First-principles data

formula  system  functional  remark  result
bare Al(111) slab  surface Al atom (bonded to 7 Al, and to Cl and Ta of the adsorbate; 0.3 Å above the adsorbate-free surface's top heavy atom) beside the adsorbed product of the step TaCl5 → TaCl4* + Cl*, coverage 0.91 × 10¹⁴ cm⁻²  PBEsol ΔSCF on r²SCAN+rVV10 geometries  its lab check passed, but had no case like this; the product may have lower forms  Al 2p3/2 binding energy (referenced to the Fermi level, calibrated to one measured line) 73.17 eV; ΔBE(Al 2p3/2) vs. the substrate peak 0.52 eV
bare a-Al₂O₃  surface Al atom (bonded to 3 O, and to Ru of the adsorbate; 0.5 Å below the adsorbate-free surface's top heavy atom) beside intact adsorbed RuCp2, coverage 0.90 × 10¹⁴ cm⁻²  HSE06 ΔSCF on r²SCAN+rVV10 geometries  its lab check passed, but had no case like this; one small patch, and a learned potential made the glass; its calibration, in a metal, may not carry over; a bond of the surface opens  Al 2p3/2 binding energy (referenced to the vacuum level of the adsorbate-free surface, calibrated to one measured line) 80.24 eV
F/AlN(0001) at θ = 0.75 F per surface Al  surface Al atom (bonded to F and 3 N; 1.7 Å below the adsorbate-free surface's top heavy atom; one of 3 alike) beside intact adsorbed AlMe3, coverage 1.00 × 10¹⁴ cm⁻²  PBEsol ΔSCF on r²SCAN+rVV10 geometries  its lab check passed, but had no case like this; the slab has an unscreened polarization field; the slab's own field lowers the top's lines by roughly 0.55 eV against the substrate's; its calibration, in a metal, may not carry over; a bond of the surface opens  Al 2p3/2 binding energy (referenced to the vacuum level of the adsorbate-free surface, calibrated to one measured line) 79.57 eV